DFT-PBEsol gives orthorhombic Zr3SnN (Cmcm) an E_f of -1.16 eV atom⁻¹.

HISS predicts that tetragonal Ti2Ag3 (I4/mmm) has a magnetization M of 0.54 Bohr magnetons per atom.

PBEsol+DMFT gives the (110) surface of ScTa4Fe5 (P4/mmm) (4.3 Å film) a calculated Eg of 0.00 eV.

DFT-r2SCAN predicts that monoclinic Pd4Cu3In2 (C2/m) has a shortest nearest-neighbor distance of 2.492 Å.

DFT-HSE06 predicts that Nb substituting for Ga in α-Ga2O3 (R-3c) (1 in 16) (remark: doubtful: it includes the strain energy of another functional's geometry) has an energy of substitution of 0.49 eV.

MACE-MPA-0 (machine-learned potential) gives MgY2Pd3 (P4/mmm) a V/N of 20.0 A^3/atom.

DFT-PBEsol gives a nanosheet of WMoSSe3 (remark: doubtful) an ionization potential (IP) of 5.54 eV.

MACE-MPA-0 (machine-learned potential) gives tetragonal TaRh5Ga4 (P4/mmm) (remark: without LO-TO splitting) a maximum zone-center phonon frequency (no LO-TO splitting) of 215 cm-1.

rev-vdW-DF2 predicts that a Pt dopant on an Ag site (site 1 of 2) in monoclinic Ag2SiS3 (Cc) (1 in 12) has a net spin magnetisation per cell of 0.999 μB and a largest single-site spin moment (m_max) of 0.371 μB.

DFT-HSE06 gives Zr substituting for Ta (site 1 of 3) in Hf3Ta4NbC8 (P2/m) (1 in 8) a DOS within ~0.4 eV of EF of 0.216 states/eV per atom.

DFT-PBEsol predicts that a Pb dopant on an Al site (4-fold site) in tetragonal CaAgAl6 (P4/mmm) (1 in 24) has an energy of substitution of 0.88 eV.

optB86b-vdW predicts that a Ti dopant on a Cr site in hexagonal WMoCrC3 (P-6) (1 in 6) has a DOS within ~0.4 eV of EF of 0.349 states/eV per atom.

DFT-HSE06 predicts that tetragonal AgCuAl2Se4 (100) (I-42m) (14.0 Å film) has a calculated Eg of 1.35 eV.

DFT-PBEsol gives hexagonal FrZnAs (11-20) (P-6m2) (6.4 Å film) an ionization potential (IP) of 3.49 eV.

DFT-HSE06 gives tetragonal Co4CuAl5 (101) (P4/mmm) (11.1 Å film) a DOS within ~0.2 eV of EF of 0.207 states/eV per atom, a spin polarization near the Fermi level of 0.43 % and a largest single-site spin moment (m_max) of 1.841 μB.

DFT-r2SCAN predicts that tetragonal KCaAs (P4/nmm) has a V/N of 33.4 A^3/atom.

DFT-r2SCAN gives a Ta dopant on a Sc site in trigonal BaSc2S3 (P-3m1) (1 in 8) (remark: doubtful) a DOS within ~0.4 eV of EF of 0.410 states/eV per atom.

DFT-r2SCAN gives a neutral Cu-on-Au antisite in Pd5Au2Cu (I4/mmm) (32-atom cell) an average displacement of first-nearest-neighbor atoms away from the defect site of -0.048 Å and a maximum host-atom displacement of 0.052 Å.

DD-RSH-CAM predicts that a Te dopant on a Si site in pyrochlore-type indium disilicate (1 in 8) has a calculated widest band gap in the vicinity of the Fermi level of 3.321 eV and a calculated energy separation between the highest filled and lowest empty states of 3.321 eV.

DFT-r2SCAN predicts that neutral antisite Ir on the Hf sublattice in tetragonal HfIr2In (I4/mmm) (32-atom cell) has a DOS within ~0.4 eV of EF of 0.263 states/eV per atom.

DFT-HSE06 gives TiV3C2P2 (P3m1) (remark: doubtful: the average over energy may be far from the value at the Fermi level itself, and can even change the other way) a DOS within ~0.4 eV of EF of 0.284 states/eV per atom.

DFT-PBEsol gives monoclinic Pd2Au8Ag (C2/m) a V/N of 16.7 A^3/atom.

DFT-PBEsol predicts that monoclinic RbKBi2O4 (C2) has a transverse wave speed cT in a polycrystalline solid of 1.575 km s⁻¹ and a θD^el of 192.2 K.

DFT (LDA) predicts that orthorhombic MnAl6 (Cmcm) has a DOS within ~0.4 eV of EF of 0.335 states/eV per atom.

AM05 gives Mo6ScCo17 (C2) a DOS within ~0.4 eV of EF of 1.034 states/eV per atom.

PET-OMat-S (machine-learned potential) gives a neutral Rh monovacancy (6-fold site) in tetragonal MnRh5Se8 (I-4m2) (28-atom cell, from the pure elements) a formation energy of 1.43 eV.

r2SCAN+rVV10 gives rhombohedral Sc4Pd2NiZn (R-3m) a DOS within ~0.4 eV of EF of 0.659 states/eV per atom.

DFT-r2SCAN predicts that an Au dopant on a Ni site in orthorhombic SrPtNiGa2 (Cmme) (1 in 6) has a lattice parameter a of 6.168 Å, a length of lattice vector b of 6.191 Å, a lattice constant c of 9.987 Å, a ⟨d⟩ from the doped site to its 4 NNs of 2.577 Å and a per-atom volume change ΔV/V0 of 1.669 %.

DFT-r2SCAN gives triclinic MgCd5S2Te4 (P1) a lattice parameter a of 4.449 Å, a length of lattice vector b of 7.735 Å and a lattice constant c of 11.81 Å.

DFT-PBEsol predicts that the (10-10) surface of Rh2Au3Zn4 (P-3m1) (3.7 Å film) has a surface energy of 1.54 J/m^2.

DFT-HSE06 predicts that the (001) surface of SrTcO3 (C2/m) (12.3 Å film) has a calculated Eg of 0.00 eV.

WC predicts that a nanosheet of VCdI4 has an ionization potential (IP) of 4.79 eV.